Simulation summary

| compound | case | theory | remark | result |
|---|---|---|---|---|
| bare (-111) surface of monoclinic HfO2 | C atom (in C2H6N; bonded to 3 H and N; one of 2 alike) of the adsorbed product of the step Hf(NMe2)4 → Hf(NMe2)3* + NMe2*, surface coverage 0.76 nm⁻² | r²SCAN+rVV10 | the product may have lower forms | shortest C–H bond length 1.09 angstrom; distance from C to its farthest bonded H neighbor 1.10 angstrom; bond distance R(C–N) 1.45 angstrom; Δz above the uppermost heavy atom of the adsorbate-free surface 2.1 angstrom |
| gas-phase reaction NH3 + SiH(NH2)3 → H2 + Si(NH2)4 | second reactant: a molecular model of a hydride on nitride; surface modeled: silicon nitride | transition-state theory with Eckart tunneling on CCSD(T)//ωB97X-D3(BJ) | not checked against measurements | log₁₀[k_∞(100 °C)/(cm³ molec⁻¹ s⁻¹)] -34.4; log₁₀[k_∞(200 °C)/(cm³ molec⁻¹ s⁻¹)] -30.2; log₁₀[k_∞(300 °C)/(cm³ molec⁻¹ s⁻¹)] -27.4; log₁₀[k_∞(400 °C)/(cm³ molec⁻¹ s⁻¹)] -25.4 |